1. the reaction W(OH)Cl4* → WOCl4* + H* on Si-terminated tetragonal WSi2(112): rev-vdW-DF2 (remark: this method missed its lab check; the surface itself rearranges; only an estimate, as no saddle converged) energy barrier for the surface reaction from the adsorbed initial state 0.84 eV